Computed values

When Sn2NiF6 (P-3) is calculated with r2SCAN+rVV10 (remark: doubtful: it includes the strain energy of another functional's geometry), the ΔH_f is -2.28 eV per atom.

We ran vdW-DF-cx on CaLa3Pt2 (Pmc21) (remark: doubtful: it includes the strain energy of another functional's geometry) and found that its ΔH_f is -0.75 eV per atom.

When W4Te7S (Pm) is calculated with r2SCAN+rVV10 (remark: doubtful: it includes the strain energy of another functional's geometry), the ΔH_f is -0.16 eV per atom.

When TiRhPtZn (I-4m2) is calculated with r²SCAN, the ΔH_f is -0.89 eV per atom.